TiTa4Se2S6 (#194) (double counting: fixed, bands: r2scan, kelvin: 600) was studied in r²SCAN+DMFT at 600 K with a fixed double counting, paramagnetic, where its paramagnetic DMFT band gap equals 0.0 eV.

TaRu7 (#187) was studied in r²SCAN+DMFT at 600 K with a fixed double counting, paramagnetic, where its paramagnetic DMFT band gap equals 0.0 eV, its correlation-induced mass enhancement calculated with DMFT equals 1.10, its DMFT-calculated electronic heat capacity coefficient per f.u. equals 22.9 mJ/(mol K²), its max. local √⟨m_z²⟩ (DMFT) equals 1.57 Bohr magnetons and its maximum persistent local magnetic moment along one axis in the paramagnetic state (DMFT) equals 0.10 Bohr magnetons.

Within PBEsol+DMFT at 600 K with a fixed double counting, paramagnetic, Ti4Cr2Ge5 (#72) (double counting: fixed, bands: pbesol, kelvin: 600) is found to have a paramagnetic DMFT band gap of 0.0 eV, a correlation-induced mass enhancement calculated with DMFT of 1.44, a DMFT-calculated electronic heat capacity coefficient per f.u. of 29.4 mJ/(mol K²), a long-lived local magnetic moment (DMFT) of 0.76 Bohr magnetons and an instantaneous local moment (DFT+DMFT) of 2.18 Bohr magnetons.

Fe3RuAl4 (#139) (double counting: fixed, bands: r2scan, kelvin: 600) was studied in r²SCAN+DMFT at 600 K with a fixed double counting, paramagnetic, where its paramagnetic DMFT band gap equals 0.0 eV, its maximum persistent local magnetic moment along one axis in the paramagnetic state (DMFT) equals 0.91 Bohr magnetons and its max. local √⟨m_z²⟩ (DMFT) equals 1.83 Bohr magnetons.

Sr7Tc8O24 (P-4m2) (double counting: following, bands: pbesol, kelvin: 600) was studied in PBEsol+DMFT at 600 K, paramagnetic, where its paramagnetic DMFT band gap equals 0.0 eV, its maximum persistent local magnetic moment along one axis in the paramagnetic state (DMFT) equals 2.01 Bohr magnetons and its max. local √⟨m_z²⟩ (DMFT) equals 2.45 Bohr magnetons.

Within PBEsol+DMFT at 600 K with J = 0.55 eV and a fixed double counting, paramagnetic, Ti3CrO (#221) (j: 0.55, double counting: fixed, bands: pbesol, kelvin: 600) is found to have a paramagnetic DMFT band gap of 0.0 eV, a correlation-induced mass enhancement calculated with DMFT of 1.84, a DMFT-calculated electronic heat capacity coefficient per f.u. of 33.2 mJ/(mol K²), a maximum persistent local magnetic moment along one axis in the paramagnetic state (DMFT) of 1.46 Bohr magnetons and a max. local √⟨m_z²⟩ (DMFT) of 2.51 Bohr magnetons.

CoPdSb (#129) was studied in PBEsol+DMFT at 600 K with a fixed double counting, paramagnetic, where its paramagnetic DMFT band gap equals 0.0 eV, its correlation-induced mass enhancement calculated with DMFT equals 1.31, its DMFT-calculated electronic heat capacity coefficient per f.u. equals 2.2 mJ/(mol K²), its max. local √⟨m_z²⟩ (DMFT) equals 1.40 Bohr magnetons and its maximum persistent local magnetic moment along one axis in the paramagnetic state (DMFT) equals 0.13 Bohr magnetons.

Within PBEsol+DMFT at 600 K with a fixed double counting, paramagnetic, Co3Pd5 (P4/nmm) is found to have a paramagnetic DMFT band gap of 0.0 eV, a max. local √⟨m_z²⟩ (DMFT) of 2.00 Bohr magnetons and a maximum persistent local magnetic moment along one axis in the paramagnetic state (DMFT) of 1.90 Bohr magnetons.